Computed values

| formula | symmetry | case | method | remark | result |
|---|---|---|---|---|---|
| the gas-phase reaction BMe2(NSi2H6) → BMe2 + NSi2H6 | - | NSi2H6: disilylamido | CCSD(T)//PBE0-D3(BJ) | not checked against measurements | bond dissociation enthalpy at 298 K 567.8 kJ/mol |
| zincblende GeSi | - | Wᵢ defect | HSE | - | distance from the W atom to its nearest neighbour, Si (charge +1) 2.40 Å |
| P_Ti defect 3.1 Å beneath the Si/Ti-terminated (210) surface of TiSi | - | axes b < c < a, P relaxes off the site | BEEF-vdW on rescaled rev-vdW-DF2 geometries | the same calculation in rev-vdW-DF2 missed its lab check on pure metals; metastable, as a structure with a displaced host atom lies lower | substitution energy (P taken from gaseous PH3 minus 3/2 H2, Ti returned to solid Ti) 2.81 eV; segregation energy (from the like site 5.1 Å deep, negative if this site is favored) -0.60 eV |
| α-quartz SiO2(0001) with 9.7 F per nm² | - | etch step (*O)2SiF2 + CF4(g) → (*O)SiF3 + *OCF3 (CF4 breaking the Si-O back bond), 1.44 nm² cell | HSE06-D3(BJ)//r2SCAN+rVV10 with a CCSD(T) cluster correction | not checked against measurements | adsorption energy before reaction (negative if bound) -0.13 eV; reaction energy (from the separated reactants to the product) 1.65 eV |
| manganese atom replacing tungsten next to a missing selenium atom in a free-standing 2H-WSe₂ monolayer | - | - | rev-vdW-DF2 | its spin or shape changed in this method; such values missed their lab check | transition level above valence band (+1/0) -0.37 eV; transition level below conduction band (+1/0) 1.97 eV; transition level relative to the vacuum level (+1/0) -5.68 eV; transition level above valence band (0/-1) 1.26 eV; transition level below conduction band (0/-1) 0.34 eV; transition level relative to the vacuum level (0/-1) -4.06 eV |
| reaction H₂O + Ga(OH)₂(AsH₂)(H₂O) → AsH₃ + Ga(OH)₃(H₂O) in aqueous solution | - | purely implicit solvation in pure water, undissociated molecules at 1 M | r2SCAN-D4/SMD//B3LYP-D4 | checked against only a few measurements | Gibbs energy of reaction at 25 °C -3.4 kJ/mol |
| intermediate of the gas-phase ligand exchange Ir(acac)(CO)2 + SiH(CH3)3 → IrH(CO)2 + Si(CH3)3(OC(CH3)(CHC(CH3)(O))) | - | singlet, whose only reacting bonds are the old Ir-O and the new Ir-H; acac: acetylacetonate | ωB97X-D3(BJ) | - | Ir-O distance (bond that the reaction breaks) 2.07 Å; Ir-O Mayer bond order (bond that the reaction breaks) 0.69; Si-H distance (bond that the reaction breaks) 2.70 Å; Si-H Mayer bond order (bond that the reaction breaks) 0.06; Ir-H distance (bond that the reaction forms) 1.61 Å; Ir-H Mayer bond order (bond that the reaction forms) 0.83 |
| O on N's site in a stack of monoclinic HfO2(010) between TiN(001) electrodes with 7.5 more O per nm² | - | in the interfacial atomic layer of the electrode at interface 1, 5 Ti nearest neighbours, areal density 9.4×10¹³ cm⁻² | r²SCAN | one site in one model; not checked against measurements | formation energy at the electrode's Fermi level (against O2 molecules and N2 molecules) -2.90 eV |
| bare Ru(0001) surface | - | reaction HfCp(NMe2)3 → Hf(C5H5)(NMe2)2* + NMe2* (HfCp(NMe2)3 = (cyclopentadienyl)tris(dimethylamido)hafnium) at a full inhibitor layer of hexanethiol (bound by HexSH → C6H13S* + ½ H2; 5.7 per nm²), at a gas pressure of 10 Pa, in a 1.57 nm² simulation cell | transition-state theory on rev-vdW-DF2//r2SCAN+rVV10 | not checked against measurements; a structure isn't fully relaxed; a surface atom is drawn up, over an unknown barrier; from a constrained structure, not a true saddle; the final products' energy is unknown; the inhibitors move aside, over an unknown barrier; with estimated vibrations | log10 of the net rate per site in s⁻¹, ignoring competing reactions (150 °C) -86.4; log10 of the net rate per site in s⁻¹, ignoring competing reactions (250 °C) -71.2; log10 of the net rate per site in s⁻¹, ignoring competing reactions (350 °C) -60.9 |
| monoclinic HfO2 | P21/c | Cu on Hf's site, charge +1, spin 1, about C1 symmetry, nucleus: O with 1 Cu at 1.84 Å and 2 Hf at 2.32 to 2.41 Å, with the most spin | HSE | a lower, rearranged state exists; the ground state is unsure | net p spin on the atom (in its PAW sphere) 0.723 electrons |
| rearranged form of amorphous InGaZnO4 with OH | - | 1.16 nm² surface cell | HSE06//r2SCAN+rVV10 | one patch of a glass that a learned potential made | highest occupied level of the slab's upper half (relative to vacuum) -7.24 eV; lowest unoccupied level of the slab's upper half (relative to vacuum) -3.91 eV |
| amorphous 1:1:2 indium-gallium-zinc oxide | - | In atom (bonded to 5 O; 3.14 Å from the defect) at an O vacancy holding one H (charge +1; as H on metal; the missing O was bonded to 2 In and 2 Zn; nearest metals Zn at 1.8 Å, In at 2.1 Å, In at 2.3 Å, Zn at 2.5 Å and In at 3.1 Å) | r²SCAN | not checked against measurements; a learned potential made the glass; without the cell's charged background, about 0.2 eV higher per unit of positive charge; with the core hole its sign may differ | initial-state In 1s binding-energy shift (relative to its element's mean in the defect-free film) -0.21 eV; initial-state In 1s binding-energy shift (relative to the same atom without the defect) -0.20 eV |
| 4H-SiC(0001), with one H on each top Si atom | - | band of the antisymmetric Si-C stretch of CH3 bonded to Si (mixed with the rock of CH3 bonded to Si; 2 modes per cell) at the reacting site after the step Si-H* + SiMe3(NMe2) → Si-SiMe3* + HNMe2, 1.0 nm² cell | GGA-PBEsol | not checked against measurements; the product may have lower forms; rough, from few k-points | infrared intensity (per cell, summed over both in-plane directions) 24 km/mol |
| gaseous CuCl(vtms)⁻ | - | doublet, anion of: chloro(vinyltrimethylsilane)copper | ωB97X-D3(BJ) | - | Cu-Cl distance 2.173 Å; shortest Cu-C distance (center to ligand) 2.003 Å; longest Cu-C distance (center to ligand) 2.129 Å; Cl-Cu-vtms angle 164 degrees |
| bare W(110) surface | - | reaction HfCl4 → HfCl3* + Cl* at a full inhibitor layer of butyltrihydroxysilane (bound by Si(nBu)(OH)3 → SiC4H11O3* + ½ H2; 5.4 per nm²), less one molecule per cell,, 1.48 nm² supercell | optB88-vdW//r2SCAN+rVV10 | not checked against measurements; the inhibitors move aside, over an unknown barrier; the reference layer relaxed to a lower form; the top may be a constrained point on the way into the layer | transition-state energy (relative to the separated reactants) 1.98 eV; shift of the transition-state energy by the inhibitor (inhibited less uninhibited surface, each at its best site) 4.42 eV |
| *CH₄ → *CH₃ + *H on CH*-precovered Rh(111), 4.0 CH* nm⁻² | - | surface cell area 1.01 nm² | r2SCAN+rVV10//rev-vdW-DF2 | not checked against measurements; the slab's lower magnetic state isn't used | reaction energy (each species adsorbed separately) 0.02 eV |
| Cu2O(100) with 5.6 bridging OH per nm² (a model of copper's native oxide) | - | reaction Ru(EtCp)2 → C14H17Ru* + H* (by C-H scission, and then H2O leaves to the gas; Ru(EtCp)2 = bis(ethylcyclopentadienyl)ruthenium) at a full inhibitor layer of acetic acid (bound by AcOH + OH* → C2H3O2* + H2O; 5.6 per nm²), less one molecule per cell,, 1.43 nm² cell, gas at 10 Pa | transition-state theory on optB88-vdW//r2SCAN+rVV10 | not checked against measurements; with estimated vibrations | log10 of the net rate per site in s⁻¹, ignoring competing reactions (150 °C) -14.5; log10 of the net rate per site in s⁻¹, ignoring competing reactions (250 °C) -11.5; log10 of the net rate per site in s⁻¹, ignoring competing reactions (350 °C) -9.7 |
| SiHF₃(a) → SiF₃(a) + H(a) on NiSi(111)-Ni/Si | - | - | harmonic transition-state theory on RPBE//rev-vdW-DF2 | - | log10 of the forward rate constant in s⁻¹ (200 °C) 5.6; log10 of the forward rate constant in s⁻¹ (300 °C) 6.6; log10 of the forward rate constant in s⁻¹ (400 °C) 7.3; log10 of the backward rate constant in s⁻¹ (300 °C, per site at unit coverages) -1.4; log10 of the reaction probability per collision from the gas (300 °C) -9.6 |
| TiGeSb | P4/nmm | r²SCAN geometry | PBEsol + Boltzmann transport with a constant mean free path | the same calculation in r2SCAN missed its lab check; a component's sign depends on the scattering that is assumed; so anisotropic that a polycrystal's value can lie far from the mean | ordinary weak-field Hall coefficient at 295 K (negative if electron-like) (field along a) 3.27 ×10⁻¹⁰ m³/C; ordinary weak-field Hall coefficient at 295 K (negative if electron-like) (field along c) 3.50 ×10⁻¹⁰ m³/C; ordinary weak-field Hall coefficient at 295 K (negative if electron-like) (averaged over directions) 3.35 ×10⁻¹⁰ m³/C |
| polar orthorhombic (Pca21) ZrO2 with Sn on 25% of the cation sites | - | stress-free, one quasi-random Zr24Sn8O64 cell, uniform polarization reversal with the polar and spacer layers swapping roles | r²SCAN | not checked against measurements | switching barrier 1.2 meV per formula unit; energy of the reversed state relative to the start, with the dopants left in place -6.6 meV per formula unit; spontaneous polarization (half the charge switched along c) 29.4 μC/cm² |
| Dy/F co-substituted rutile TiO₂ (1 Ti-site Dy and 1 O-site F per 8 f.u.) | - | stress-free Cm structure, most stable atomic arrangement found, ideal rutile cell setting (a ≤ b) | r2SCAN+rVV10 | not checked against measurements; undoped rutile TiO2 comes out much too soft; includes local shifts around the defects | mean polar displacement of Ti along a 0.051 Å; mean polar displacement of Ti along b 0.051 Å; mean polar displacement of Ti along c 0.004 Å; ionic polarization from formal charges 12.9 μC/cm² |
| gas-phase negative ion formation via e⁻ + CHClBrI → CHClI + Br⁻ | - | - | PBE0-D3(BJ)//ωB97X-D3(BJ) | not checked against measurements | thermochemical threshold energy at 0 K -0.83 eV |
| Sr adatom on free-standing 1L 1H-MoS₂ with a V_Mo + 3V_S defect complex of adjacent sites, cut from the upper face | - | - | r2SCAN+rVV10 | not checked against measurements; leaving the opening costs more | barrier to pass through the sheet from where it lands (from above) 2.11 eV; barrier to pass through the sheet from where it lands (from below) 2.19 eV |
| Al(Me-amd) adsorbed on Al/Co-terminated CoAl(110) | - | Me-amd: N,N'-dimethylacetamidinate | rev-vdW-DF2 | - | net Bader charge on the adsorbate 0.97 e; work function change on adsorption (one adsorbate per 0.91 nm²) -1.62 eV; highest harmonic wavenumber of the adsorbate 3054 cm-1 |
| amorphous In-Ga-Zn oxide (In:Ga:Zn = 5:1:6) | - | O atom (bonded to 1 In and 3 Zn; 2.57 Å from the defect) at an O vacancy (charge 0; the missing O was bonded to 2 In and 2 Zn; nearest metals In at 1.4 Å, Zn at 2.2 Å, Zn at 2.6 Å, Zn at 2.6 Å and In at 2.7 Å) | LAK on r2SCAN geometries | such values missed their lab check; a learned potential made the glass | quadrupole coupling C_Q of ¹⁷O -1.47 MHz |
| gaseous AsOF2 | - | name: difluorooxoarsenic | ωB97M-V//ωB97X-D3(BJ) | - | change in the anion's energy on relaxing from the neutral's geometry -0.35 eV |
| initially clean beta-Si₃N₄(101̄0) with 3 O substituted for 2 N at each of 1.5 × 10¹⁴ sites/cm² | - | reaction 2 N(surface) + 3/2 O2(g) → 3 O(surface) + N2(g), 1.32 nm² surface cell | RPBE//r2SCAN+rVV10 | not checked against measurements; a rebuilt layer, which a real surface needn't reach | mean reaction energy (from zero up to this coverage) -12.19 eV |
| copper dialuminide | I4/mcm | randomly placed Cu vacancies, Cu-site fraction 19%, overall site fraction 6.2/100 | r2SCAN on PBEsol geometries | - | density of states at the Fermi level 0.35 states/(eV atom) |
| the gas-phase dissociation NiH(dmap) → Ni(dmap) + H | - | dmap: 1-dimethylamino-2-propoxo | ωB97M-V//ωB97X-D3(BJ) | not checked against measurements | bond dissociation energy at 0 K 2.83 eV |
| bixbyite indium(III) oxide | Ia3̄ | Nᵢ defect | G₀W₀@r2SCAN + r2SCAN relaxation energies | a lower state may be missing; an unsure finite-size correction; the host's gap may be too narrow; not converged with the cell's size; not checked against measurements | transition level above valence band (+3/+2) 0.80 eV |
| fcc Ir | Fm-3m | Sn on Ir's site | r²SCAN | the same calculation in PBEsol missed its lab check | isotropic principal value of the elastic dipole (positive if it expands the crystal) 11.4 eV |
| pristine α-Al₂O₃(0001) | - | ordered monolayer of the carboxylic acid C13H10O2 (R-COOH → RCOO* + H*, R = biphenyl-4-yl, H* on a surface anion), molecules packed at 5.11 per nm², 2 to a cell | rev-vdW-DF2 | this kind of calculation missed its lab check; such changes were mostly too negative | change in work function on coating (the step in the vacuum level, with no band bending) -1.02 eV |